RPBE on r²SCAN geometries run on silver (space group Fm-3m), Ru substituting for Ag at the unstable stacking fault for 1/6[11-2] slip on (111) (remark: not checked against measurements) finished: segregation energy at the site closest to the fault plane (negative = bound) = 0.070 eV, segregation energy at the lowest-energy site near the fault (negative = bound) = -0.001 eV
optB88-vdW//r²SCAN+rVV10 run on bare (100) face of TiN, reaction [C4H9N]H* + Ru(EtCp)2 → [C4H9N]Ru(EtCp)* + EtCpH (Ru(EtCp)2 = bis(ethylcyclopentadienyl)ruthenium) at a full inhibitor layer of butylamine (bound by BuNH2 → C4H10N* + ½ H2; 5.6 per nm²), less one molecule per cell,, 1.78 nm² cell (remark: not checked against measurements; a lower path may exist; from a constrained structure, not a true saddle) finished: saddle-point energy relative to the isolated reactants = 5.38 eV, surface reaction barrier starting from the adsorbed state = 6.51 eV
DD-PBE0 run on an O vacancy in amorphous In-Ga-Zn oxide (In:Ga:Zn = 4:1:1), mean over sites (remark: a learned potential made the glass; not checked against measurements) finished: lowest single-hop barrier, charge +2, vacancy moving = 0.59 eV
HISS run on N on O's site in amorphous In-Ga oxide (In:Ga = 2:1), at an O site originally bonded to In at 2.14 Å, In at 2.16 Å, In at 2.20 Å, In at 2.38 Å, Fermi level at the conduction band minimum, against ½N2 and ½O2 (remark: a learned potential made the glass; not checked against measurements, and a related check on crystals missed; a single hole may be bound too weakly; one site in one model) finished: charged-state formation energy (q = 0) = 4.80 eV
harmonic transition-state theory on r²SCAN+rVV10//rev-vdW-DF2 run on CH2CO(a) → CH2C(a) + O(a) on the Ru(10-15) facet (remark: the same calculation in rev-vdW-DF2 missed its lab check on barriers) finished: log₁₀ of the forward rate constant kf (s⁻¹) at 200 °C = 8.5, log₁₀ of the forward rate constant kf (s⁻¹) at 300 °C = 9.3, log₁₀ of the forward rate constant kf (s⁻¹) at 400 °C = 9.9, lg(k_rev/s⁻¹) at 300 °C, site-normalised, unit coverages = -2.0, log10 of the reactive sticking coefficient at 300 °C = 0.0
RPBE//rev-vdW-DF2 run on the reaction BBB* → B2* + B* on Mo(321) finished: activation barrier relative to the adsorbed reactant = 1.16 eV
ωB97M-V//r²SCAN+rVV10 run on α-cristobalite SiO2(101) surface with a single-silanol density of 4.9 nm⁻², reaction O-AlMeCl* + NH3 → O-AlCl(NH2)* + CH4 (co-reactant's ligand exchange; following O-H* + AlMe2Cl → O-AlMeCl* + CH4; the grafted Al is bonded to one O and one OH of the surface), 1.63 nm² cell (remark: r2SCAN+rVV10 missed its lab check on barriers; the saddle covers only part of the step) finished: barrier height referenced to the adsorbed state = 1.47 eV, energy of the transition state above the separated reactants = 0.27 eV, Eb,rev referenced to the adsorbed products = 1.26 eV
CCSD(T)//PBE0-D3(BJ) run on gas-phase reaction BMe2(dmp) → BMe2 + dmp, dmp: 3-dimethylaminopropyl (remark: not checked against measurements) finished: BDE at 298 K = 492.7 kJ mol⁻¹
PBEsol ΔSCF on r²SCAN+rVV10 geometries run on anatase TiO2(001) hydroxylated to 4.7 terminal OH groups/nm², N atom (in C11H24HfN3; bonded to 2 C and Hf; N-C 1.44 to 1.45 Å, N-Hf 2.01 Å) of reacted HfCp(NMe2)3 (turned into C11H24HfN3 (with H from the slab, on O)), coverage 0.78 per nm² (remark: its lab check passed, but had no case like this; the real surface's full reconstruction is left out; other products may be lower) finished: N 1s core-electron binding energy (CEBE) from the adsorbate-free substrate's vacuum level on a scale anchored to one measured line = 402.92 eV
HSE06 run on a Ge dangling bond (backed by three Ge) near the interface of GeO2 on Ge(001), 0.9 Å into the Ge from interface 1, total charge 0, reaction: Ge-H + H′2 → Ge-H′ + HH′ (remark: one path at one site in one model; not checked against measurements) finished: forward barrier height = 2.91 eV, energy of the transition state relative to the final state = 2.96 eV, reaction energy = -0.06 eV
r2SCAN run on face-centered cubic iridium, lattice vacancy adjacent to a substitutional Pd impurity (VIr–PdIr), in the lowest form on its migration path (remark: the same calculation in PBEsol missed its lab check) finished: lowest eigenvalue of the elastic dipole tensor (positive for lattice expansion) = -11.5 eV, P2, elastic dipole tensor eigenvalue with P1 ≤ P2 ≤ P3 (positive for expansion) = -11.3 eV, highest principal component of the elastic dipole tensor, P_max (positive for expansion of the host) = -10.7 eV
optB88-vdW//rev-vdW-DF2 run on CF3C(O)CC(O)CF(O)O(a) → CF3C(O)CC(O)CFO(a) + O(a) on the Cu(111) facet (remark: the same calculation in rev-vdW-DF2 missed its lab check) finished: activation barrier relative to the adsorbed reactant = 0.32 eV
r²SCAN on r²SCAN+rVV10 geometries run on SiO2 (amorphous, Si:OH = 6:1, model formula Si36O75H6), reaction Si-OH + H2 → Si-H + H2O of one molecule with one Si-OH bond, at one 1.62 Å bond picked as typical, with the attacked Si bonded to 4 O, and the leaving O to 1 H and 1 Si at an angle of 116° to the bond (remark: the same calculation in r2SCAN+rVV10 missed its lab check on reaction energies; the glass is a bond-switching model) finished: energy change on reaction (starting from the free gas and the empty glass, by-product lost to the gas phase, negative if energetically favoured) = 1.13 eV
ωB97X-D3(BJ) run on gas-phase reaction MoOF4 + Si(O)(OSiH3)2 → MoO(OSiF(OSiH3)2)F3, second reactant: a molecular model of a silanone, which is an Si=O; surface modeled: silica (remark: the new group bends back onto the metal, which a surface may not allow) finished: Hirshfeld partial charge on Mo in the reaction product = 1.07 e, Hirshfeld partial charge on Si at the reaction center of the product = 0.63 e
RPBE on rescaled rev-vdW-DF2 geometries run on single Sb dopant replacing a host atom 1.8 Å under the Rh(100) surface (remark: the same calculation in rev-vdW-DF2 missed its lab check on pure metals) finished: Sb-on-Rh defect formation energy E_f (chemical potentials: gas-phase SbH3 − 3/2 H2 for Sb, elemental solid for Rh) = -1.46 eV, segregation energy E_seg with respect to the same type of site at a depth of 3.7 Å (negative if this site is favoured) = -0.15 eV
harmonic transition-state theory on rev-vdW-DF2 run on the reaction WCl5* → WCl4* + Cl* on Si-terminated tetragonal WSi2(112) (remark: this method missed its lab check on barriers; a reactant or product has no intact minimum; further bonds break past the saddle) finished: log₁₀ of the forward rate constant kf (s⁻¹) at 200 °C = 11.9, log₁₀ of the forward rate constant kf (s⁻¹) at 300 °C = 12.1, log₁₀ of the forward rate constant kf (s⁻¹) at 400 °C = 12.2, log10 of the reactive sticking coefficient at 300 °C = 0.0
HSE06 on r²SCAN geometries run on C (space group Fd-3m), Zr on C's site at the coherent twin boundary on (111), charge 0 (remark: not checked against measurements; a lower structure may be missing) finished: segregation energy at the site closest to the fault plane (negative = bound) = -0.120 eV, segregation energy at the lowest-energy site near the fault (negative = bound) = -0.548 eV
ωB97M-V//ωB97X-D3(BJ) run on the gas-phase dissociative ionization e⁻ + PO(OMe) → PO⁺ + OCH3 + 2 e⁻ (remark: not checked against measurements) finished: minimum energy thermochemically required for the reaction at 0 K = 12.62 eV
HSE06 run on 4H-SiC (space group P63mc), Mg on Si's site next to a vacancy of C, on the hexagonal site of C and the quasi-cubic site of Si, net spin 1 μB at charge -1 and 0 μB at charge -2, in a metastable form at charge -1 finished: double acceptor level (1−/2−) above Ev = 2.83 eV, double acceptor level (1−/2−) below Ec = 0.31 eV
r2SCAN run on amorphous indium gallium zinc oxide with an atomic ratio of In:Ga:Zn = 4:2:3, O atom (bonded to 2 In and 1 Ga; 2.91 Å from the defect) at interstitial H (charge -1; as a hydroxyl; nearest metals In at 2.4 Å, In at 2.5 Å, Ga at 2.9 Å, Ga at 2.9 Å and In at 3.1 Å) (remark: such values missed their lab check; a learned potential made the glass; it may ionize in a larger cell; metals trap two of the electrons, and in HSE06 such forms are almost never as stable as charge +1; includes a lasting rearrangement of the glass) finished: C_Q(¹⁷O) = 5.24 MHz, η (EFG) = 0.37
HSE06 ΔSCF on r²SCAN geometries run on amorphous indium gallium zinc oxide with an atomic ratio of In:Ga:Zn = 3:1:1, O atom (neighbours Ga at 1.83 Å (which has 4 O), Zn at 1.86 Å (4 O), In at 2.04 Å (5 O); 3.11 Å from the defect) at an O vacancy (charge 0; the missing O was bonded to 1 In and 3 Zn; nearest metals In at 1.2 Å, Zn at 2.0 Å, Zn at 2.4 Å, Zn at 2.8 Å and Zn at 3.3 Å) (remark: not checked against measurements; a learned potential made the glass) finished: ΔBE(O 1s) relative to the O mean in the defect-free film = -0.07 eV
TASK on r²SCAN+rVV10 geometries run on short-circuited Pd(001)/PbTiO3(001)/Pd(001) capacitor with a tetragonal P4mm film, 17 cation planes thick, ending in TiO2, fcc Pd strained to fit the film, abrupt single-domain model (remark: the same calculation in HSE06 missed its lab check; carriers spilled into the film in r2SCAN+rVV10, so barriers and fields reflect a pinned band edge, not the interface) finished: electron injection barrier at the electrode from which the polarization points away = 1.29 eV, Schottky barrier for electrons ΦBn (P toward the contact) = 0.04 eV, hole Schottky barrier height with polarization pointing away from the interface = 1.22 eV, p-type SBH (polarization into the interface) = 2.47 eV
rev-vdW-DF2 run on the reaction CH2CCH2* → CH2CCH* + H* on Al/Ir-terminated IrAl(110) (remark: this method missed its lab check) finished: activation barrier relative to the adsorbed reactant = 0.58 eV, transition-state energy referenced to the vapor-phase reactant = -1.22 eV
transition-state theory on r²SCAN+rVV10 run on clean C54-TiSi2(001) surface, MoCl5 adsorbed on a full inhibitor layer of acetylacetone (enol) (bound by Hacac → C5H7O2* + H*; 2.6 per nm²), 1.57 nm² cell, gas at 10 Pa (remark: not checked against measurements; each molecule is taken to wait as the bound ion; the adsorbed precursor is ionized, so this holds only at about one per cell; the slab has a lower form; with estimated vibrations) finished: log10 of the equilibrium site occupancy (fraction of sites) by the intact molecule at 400 °C, neglecting reactions = 0.0
LAK ΔSCF on r²SCAN geometries run on amorphous In-Zn-O with In:Zn = 1:1, nearest metal to an H on metal at interstitial H (charge -1) (remark: not checked against measurements; a learned potential made the glass; without the cell's charged background, about 0.2 eV higher per unit of positive charge; some sites include a lasting rearrangement of the glass; most sites probably have a lower form) finished: In 3d core-level shift (CLS) averaged over 6 In sites and referenced to the mean In binding energy in the defect-free film = -0.11 eV, In 3d binding energy minus its mean value in the defect-free film (minimum over 6 In sites) = -0.47 eV, In 3d core-level binding energy shift relative to the In average in the defect-free film (maximum over 6 sites where the atom is In) = 0.43 eV
rev-vdW-DF2 run on CCHCH2CH(O)CHC* + O* -> CCHCH(O)CH2CC* + OH* on W (110) (remark: this method missed its lab check) finished: activation barrier with respect to the separately adsorbed reactants = 1.57 eV
PBE0-D3(BJ) on r²SCAN+rVV10 geometries run on vitreous SnO2, reaction Sn-O + HF → Sn-F + H-O of one molecule with one Sn-O bond, at one 2.05 Å bond picked as typical, with the attacked Sn bonded to 6 O, and the leaving O to 3 Sn at angles of 102° and 130° to the bond (remark: the same calculation in r2SCAN+rVV10 missed its lab check on reaction energies; a learned potential made the glass; other bonds change too; the search is unsure in glasses with a metal; the molecule falls apart with no barrier; the attacked bond doesn't fully break) finished: overall reaction energy from the free gas molecule and guest-free glass to the product (negative if downhill) = 0.31 eV
LAK on r²SCAN geometries run on substitutional Ge_(1−x)Bi_x (Fd-3m, x = 3.12%, [Bi] = 1.4×10²¹ cm⁻³), periodic array of neutral dopants, at the undoped r2SCAN lattice, no spin-orbit coupling, conduction band edge taken at L (remark: not checked against measurements) finished: dopant scattering strength for electrons 0.03 eV from the band edge at scattering vector 1.11 Å⁻¹, as rms matrix element times cell volume = 55 eV Å³
RPBE//rev-vdW-DF2 run on Sc(CH3NC(CH3)NCH2)Cp2 adsorbed on Sc/Si-terminated ScSi(010) (axes c < a < b) (remark: the same calculation in rev-vdW-DF2 missed its lab check; the program warned about an electronic state) finished: formation energy referenced to solid Sc and gas-phase CH4, NH3 and H2 = 15.58 eV
PBEsol on HSE06 geometries run on diamond cubic silicon, substitutional Pt impurity (PtSi), charge +1, spin 1/2, about C3v symmetry, nucleus: Si with 4 Si at 2.36 Å, 9.81 Å from the atom with the most spin, mean of 3 alike (remark: rough, as it's sensitive to the k-mesh; the isotropic part lacks core polarization) finished: ²⁹Si Fermi contact term = -2.19 MHz, anisotropic HF interaction constant b for ²⁹Si (defined by A∥ = a + 2b) = -1.24 MHz
LAK ΔSCF on r²SCAN geometries run on InGaZnO4 (amorphous, quench rate = 3 K/ps), In atom (neighbours O at 2.09, 2.13, 2.15, 2.24, 2.25 and 2.26 Å; nearest metal Ga at 2.89 Å; 2.22 Å from the defect) at an O vacancy (charge +2; the missing O was bonded to 3 In; nearest metals In at 2.2 Å, In at 2.3 Å, In at 2.4 Å, Zn at 2.8 Å and Ga at 3.4 Å) (remark: not checked against measurements; a learned potential made the glass; includes a lasting rearrangement of the glass; without the cell's charged background, about 0.2 eV higher per unit of positive charge) finished: ΔBE(In 3d) relative to the In mean in the defect-free film = -0.01 eV
PBE0-D3(BJ)//ωB97X-D3(BJ) run on gas-phase ligand exchange Cu(dmap)2 + BH3 → CuH(dmap) + BH2OCH(CH2N(CH3)2)(CH3), dmap: 1-dimethylamino-2-propoxide (remark: not checked against measurements) finished: enthalpy change from reactants to products at 298 K = -60.9 kJ mol⁻¹